DFT results

compound & symmetry & case & method & remark & ΔE$_{f}$ [eV atom⁻¹] \\
\hline
YBi3O4Se2 & Amm2 & - & PBEsol & - & -1.55 \\
ScCuOS & No. 129 & - & r2SCAN & doubtful: it includes the strain energy of another functional's geometry & -2.10 \\
Ir$_{4}$Co$_{6}$AgRh & No. 42 & - & r2SCAN & doubtful: it includes the strain energy of another functional's geometry & 0.16 \\
PtPdTe$_{3}$Se & No. 156 & - & rVV10 & - & -0.31 \\
La$_{2}$H$_{4}$BrCl & No. 10 & - & PET-MAD-S 1.6+D3(BJ) (machine-learned potential) & - & -1.41 \\
Cs$_{3}$KNiO$_{4}$ & No. 8 & - & HSE06 & - & -1.02 \\
Cs$_{5}$AuAs$_{2}$ & No. 166 & - & r²SCAN+SOC & doubtful: it includes the strain energy of another functional's geometry & -0.55 \\
WMoSSe$_{3}$ & No. 6 & two-dimensional structure, 1L & rev-vdW-DF2 & - & -0.64 \\
RhSeSO$_{8}$ & No. 8 & - & rev-vdW-DF2 & - & -0.84 \\
IrNiSe$_{4}$ & No. 12 & two-dimensional structure, 1L & rev-vdW-DF2 & doubtful: it includes the strain energy of another functional's geometry & -0.12 \\
TiVInC & No. 186 & - & HSE06 & doubtful: it includes the strain energy of another functional's geometry & -0.64 \\
Ti$_{3}$Ru$_{2}$Pt & No. 123 & - & PET-OMat-S (machine-learned potential) & - & -0.74 \\